First-principles data

Compound, Symmetry, Functional, Volume [Å³ per atom]
AgMgLiTe2, "I-4m2, #119", r2SCAN meta-GGA, 28.2